First-principles data

formula & symmetry & method & result \\
\hline
Ta₂₄VW₇ & #69 & DFT-r2SCAN & shear modulus 78 GPa; Young's modulus 208 GPa \\
Gd₂Hg (110) surface & #139 & DFT-r2SCAN & work function 3.61 eV \\